a (110) superlattice of rock-salt MgO and BeO (3 and 1 cation planes in turn, stress-free) was studied in HSE06 on r²SCAN+rVV10 geometries (remark: not checked against measurements), where its energy relative to 0.75 rock-salt MgO + 0.25 wurtzite BeO equals 250.1 meV per formula unit.